{"formula": "clean (100)-oriented TiN surface", "case": "reaction [C4H9S]* + Mo(CO)6 → [C4H9S]Mo(CO)5* + CO at a full inhibitor layer of butanethiol (bound by BuSH → C4H9S* + ½ H2; 5.6 per nm²), less one molecule per cell,, simulation cell cross-section 1.78 nm²", "xc": "r2SCAN+rVV10", "remark": "an unconfirmed saddle; the reference layer relaxed to a lower form", "QTAIM charge of the reacting S atom at the transition state [e]": -0.55, "QTAIM charge of the reacting Mo atom at the transition state [e]": 1.48, "QTAIM charge of the reacting C atom at the transition state [e]": 1.01}
{"formula": "clean Mo(110) surface", "case": "reaction C6H5S* + H2 → PhSH + H* at a full inhibitor layer of benzenethiol (bound by PhSH → C6H5S* + ½ H2; 2.0 per nm²), simulation cell cross-section 1.54 nm²", "xc": "r2SCAN+rVV10", "remark": "the saddle covers only an earlier part of the step; the saddle may be that of another motion", "QTAIM charge of the reacting S atom at the transition state [e]": -0.48}
{"formula": "clean W(110) surface", "case": "reaction [C4H9S]* + WF6 → F* + [C4H9S]WF5* at a full inhibitor layer of butanethiol (bound by BuSH → C4H9S* + ½ H2; 6.1 per nm²), simulation cell cross-section 1.48 nm²", "xc": "r2SCAN+rVV10", "remark": "an inhibitor lifts off the surface, over an unknown barrier; includes a rearrangement of the surface", "QTAIM charge of the reacting S atom at the transition state [e]": -0.36, "QTAIM charge of the reacting F atom at the transition state [e]": -0.76}
{"formula": "clean Cu(111) surface", "case": "reaction C6H5S* + H2 → PhSH + H* at a full inhibitor layer of benzenethiol (bound by PhSH → C6H5S* + ½ H2; 5.4 per nm²), simulation cell cross-section 1.48 nm²", "xc": "r2SCAN+rVV10", "QTAIM charge of the reacting S atom at the transition state [e]": -0.31}
{"formula": "bare Ru(0001)", "case": "reaction [C2H5S]* + Ru(tmm)(CO)3 → [C2H5S]Ru(tmm)(CO)2* + CO (Ru(tmm)(CO)3 = tricarbonyl(trimethylenemethane)ruthenium) at a full inhibitor layer of diethyl sulfide (bound by Et2S → C2H5S* + C2H5*; 2.5 per nm²), 1.57 nm² cell", "xc": "r2SCAN+rVV10", "remark": "an unconfirmed saddle", "QTAIM charge of the reacting S atom at the transition state [e]": -0.32, "QTAIM charge of the reacting Ru atom at the transition state [e]": 0.84, "QTAIM charge of the reacting C atom at the transition state [e]": 0.61}